Relaxed structures from a DFT study of F on Te's site next to a vacancy of Cd in CdTe (F-43m)

They can include metastable forms and reference structures, such as a clean host or a free molecule. Learned potentials proposed many of the starting structures, and made any amorphous part.

A periodic cell (Cd127FTe127, charge -1), relaxed in r2SCAN:
255
Lattice="-13.1149 13.1149 13.1149 13.1149 -13.1149 13.1149 13.1149 13.1149 -13.1149" pbc="T T T"
Cd 13.105 9.835 -9.833
Te 8.193 8.192 -8.194
Te 14.757 8.203 -8.199
Te 11.468 11.48 -8.199
Cd 13.118 6.566 -6.552
Cd 9.83 9.835 -6.556
Cd 6.565 13.116 -6.562
Te 14.756 4.926 -4.914
Te 4.917 8.19 -4.912
Te 11.471 8.198 -4.914
Te 8.196 11.476 -4.914
Te 14.753 11.471 -4.915
Te 4.925 14.758 -4.919
Te 11.474 14.752 -4.917
Cd 13.118 3.289 -3.267
Cd 19.672 3.295 -3.276
Cd 9.83 6.553 -3.272
Cd 16.391 6.572 -3.271
Cd 6.557 9.829 -3.273
Cd 13.106 9.841 -3.264
Cd 3.287 13.11 -3.281
Cd 9.84 13.11 -3.265
Cd 6.57 16.392 -3.274
Te 4.905 4.896 -1.657
Te 14.763 1.665 -1.616
Te 11.485 4.933 -1.623
Te 18.026 4.931 -1.628
Te 8.197 8.194 -1.628
Te 14.756 8.209 -1.628
Te 4.928 11.48 -1.632
Te 11.475 11.478 -1.623
Te 8.203 14.757 -1.63
Te 4.923 18.037 -1.637
Te 1.675 21.306 -1.634
Cd 3.238 3.169 -0.128
Cd 13.121 0.011 0.007
Cd 19.662 0.012 -0.012
Cd 9.833 3.282 -0.006
Cd 16.382 3.327 0.041
Cd 6.544 6.537 -0.014
Cd 13.118 6.582 0.029
Cd 3.276 9.828 -0.014
Cd 9.835 9.836 0.027
Cd 6.58 13.107 0.022
Cd 3.288 16.386 0
Cd 0.007 19.661 0.011
Cd 13.109 13.113 0.053
Te 1.633 -1.635 1.645
Te 14.75 -1.639 1.646
Te 4.904 1.634 1.61
Te 11.48 1.655 1.645
Te 18.027 1.651 1.645
Te 1.657 4.854 1.572
Te 8.199 4.921 1.639
Te 4.912 8.186 1.626
Te 1.641 11.472 1.632
Te 4.925 14.756 1.643
Te 1.647 18.03 1.642
Te 21.289 -1.627 1.651
Te 14.772 4.986 1.703
Te 11.497 8.227 1.674
Te 8.219 11.487 1.67
Te 11.477 14.747 1.684
Cd 0 3.273 3.25
Cd 3.267 6.517 3.231
Cd 13.123 -3.292 3.293
Cd 19.659 -3.285 3.287
Cd 3.287 0.005 3.278
Cd 9.84 0.003 3.277
Cd 16.391 0.004 3.281
Cd 22.96 0.014 3.261
Cd 6.545 3.275 3.257
Cd 13.115 3.308 3.285
Cd 19.66 3.301 3.282
Cd 9.836 6.582 3.273
Cd 0.003 9.824 3.268
Cd 6.557 9.833 3.263
Cd -3.27 13.115 3.268
Cd 3.283 13.111 3.275
Cd -0.001 16.391 3.282
Cd 6.586 16.371 3.302
Cd 3.288 19.672 3.287
Cd 16.353 6.686 3.389
Cd 13 9.965 3.38
Cd 9.933 13.025 3.386
Te 4.925 -1.639 4.915
Te 11.474 -1.64 4.92
Te 18.026 -1.638 4.926
Te 1.635 1.639 4.911
Te 8.197 1.65 4.909
Te 14.749 1.647 4.919
Te 21.311 1.648 4.908
Te -1.634 4.912 4.902
Te 4.912 4.913 4.906
Te 18.019 4.948 4.923
Te 11.491 4.958 4.931
Te 1.649 8.174 4.893
Te 8.192 8.207 4.919
Te -1.629 11.473 4.911
Te 4.918 11.475 4.913
Te 8.225 14.749 4.924
Te -4.892 14.771 4.902
Te 1.642 14.755 4.917
Te -1.633 18.046 4.913
Te 4.925 18.03 4.917
Te 14.77 8.381 5.045
Te 11.641 11.657 5.11
Cd 9.85 9.994 6.402
Cd 9.846 3.297 6.544
Cd 0.006 6.551 6.546
Cd 6.547 6.569 6.545
Cd 3.276 9.832 6.539
Cd -6.539 13.135 6.537
Cd 6.575 13.127 6.546
Cd 3.288 -3.277 6.563
Cd 9.84 -3.292 6.562
Cd 16.388 -3.293 6.56
Cd 0.001 -0.002 6.559
Cd 6.566 0.004 6.557
Cd 13.116 -0.002 6.559
Cd -3.275 3.28 6.554
Cd 3.277 3.276 6.554
Cd 16.402 3.28 6.553
Cd -6.559 6.574 6.562
Cd 13.166 6.605 6.552
Cd -3.273 9.839 6.558
Cd 0.005 13.113 6.559
Cd 9.934 16.287 6.648
Cd -3.27 16.404 6.558
Cd 3.283 16.398 6.561
Te 11.641 14.563 8.015
Te 11.401 8.207 8.121
Te 4.928 -4.925 8.192
Te 11.475 -4.935 8.195
Te 8.196 -1.644 8.196
Te 14.753 -1.642 8.201
Te 4.911 1.631 8.195
Te 11.468 1.642 8.192
Te -4.915 4.925 8.194
Te 1.636 4.911 8.197
Te 8.174 4.907 8.185
Te 14.748 4.913 8.193
Te -8.184 8.216 8.22
Te -1.629 8.193 8.191
Te 4.907 8.196 8.195
Te -4.913 11.48 8.193
Te 1.644 11.473 8.199
Te 8.189 11.481 8.192
Te -1.629 14.761 8.2
Te 4.918 14.76 8.198
Te -4.922 18.023 8.204
Te 8.219 18.002 8.185
Cd 9.85 13.271 9.679
Cd 9.835 -6.584 9.836
Cd 16.369 -6.592 9.805
Cd 6.557 -3.284 9.844
Cd 13.106 -3.294 9.831
Cd 9.831 -0.002 9.837
Cd 0.008 3.264 9.849
Cd 6.544 3.27 9.842
Cd 13.105 3.276 9.838
Cd -3.253 6.541 9.838
Cd 16.414 6.534 9.803
Cd 3.272 6.556 9.837
Cd 9.807 6.556 9.808
Cd 0.007 9.831 9.842
Cd 6.554 9.853 9.819
Cd -3.273 13.115 9.833
Cd 3.276 13.133 9.84
Cd -6.593 16.36 9.808
Cd 3.273 -0.003 9.851
Cd -6.511 9.816 9.856
Cd 12.735 9.514 10.159
Te 11.497 -8.231 11.446
Te 8.197 -4.929 11.479
Te 14.757 -4.929 11.463
Te 4.917 -1.645 11.482
Te 11.471 -1.644 11.474
Te 1.637 1.629 11.492
Te 8.193 1.637 11.48
Te 14.757 1.642 11.469
Te -1.633 4.902 11.488
Te 4.912 4.918 11.477
Te 11.47 4.937 11.463
Te -4.88 8.182 11.491
Te 1.631 8.183 11.489
Te 8.19 8.205 11.468
Te -8.184 11.452 11.456
Te -1.629 11.481 11.479
Te 4.907 11.477 11.476
Te 11.401 11.552 11.466
Te -4.92 14.756 11.465
Te 8.192 14.753 11.466
Cd 9.835 -9.83 13.09
Cd 13.119 -6.587 13.09
Cd 6.543 -6.544 13.135
Cd 9.831 -3.285 13.119
Cd 3.254 -3.247 13.149
Cd 6.548 -0.002 13.13
Cd 13.118 -0.005 13.106
Cd 3.272 3.283 13.133
Cd 9.834 3.288 13.108
Cd 0.008 6.527 13.145
Cd -6.537 6.551 13.122
Cd 6.554 6.561 13.111
Cd -3.252 9.834 13.132
Cd 3.272 9.835 13.116
Cd -9.816 9.87 13.139
Cd 9.807 9.864 13.117
Cd -13.064 13.121 13.068
Cd -6.559 13.11 13.098
Cd -3.254 3.252 13.152
Te 11.491 -11.488 14.715
Te 11.486 -4.935 14.74
Te 11.482 1.645 14.741
Te 8.197 4.923 14.749
Te 11.47 8.21 14.735
Te -4.915 11.478 14.748
Te 8.199 -8.196 14.751
Te 4.905 -4.9 14.777
Te 1.635 -1.631 14.798
Te 8.193 -1.646 14.765
Te 4.911 1.637 14.762
Te -4.913 4.911 14.761
Te 1.622 4.881 14.791
Te -8.191 8.194 14.751
Te -1.633 8.184 14.771
Te 4.912 8.195 14.754
Cd 9.833 -6.551 16.39
Cd 6.522 -3.25 16.427
Cd 6.545 3.283 16.389
Cd -3.254 6.52 16.42
Cd 3.272 6.539 16.39
Cd 9.834 6.565 16.385
Cd -6.544 9.831 16.395
Cd 3.162 0.146 16.456
Cd 0.09 3.162 16.51
Te 8.195 -4.907 18.031
Te 4.896 -1.563 18.02
Te -1.638 4.874 18.041
Te 4.911 4.91 18.035
Te -4.912 8.187 18.03
Te 1.637 8.18 18.044
Te 1.469 1.452 18.22
Cd 3.162 3.216 19.526
Cd -6.534 6.536 19.68
Cd -0.005 6.505 19.674
Cd 6.548 6.542 19.675
Cd 3.346 -3.087 19.817
Te 4.897 1.653 21.235
Te 1.635 4.875 21.303
F 2.663 -1.738 21.411
Cd 3.347 -0.145 22.76
Cd -0.115 3.177 22.823
Te 1.655 1.512 24.407
